Compound  Symmetry  System  Method  Result
L21 MnCu2In  -  -  DFT (LDA)  density of states within about 0.2 eV of the Fermi level 0.324 states/eV per atom; mean Fermi velocity 7.900 10⁵ m/s; spin polarisation near the Fermi level -8.21 %; largest spin moment on one atom 3.819 μB
delta′-NbN  -  -0.5% (0001) biaxial strain  DFT-PBEsol  density of states within about 0.2 eV of the Fermi level 0.196 states/eV per atom; mean Fermi velocity 4.713 10⁵ m/s; energy relative to the unstrained cell 1.326 meV/atom; mean in-plane stress, positive in tension -3.793 GPa
LaCoAl2  Cmmm  +1% (001) biaxial strain  DFT-PBEsol  density of states within about 0.2 eV of the Fermi level 0.990 states/eV per atom; energy relative to the unstrained cell 1.705 meV/atom; mean in-plane stress, positive in tension 1.073 GPa
Pd4ZnPb  P-6m2  lattice fixed to that of Ni4ZnPb  DFT-PBE  density of states within about 0.2 eV of the Fermi level 0.322 states/eV per atom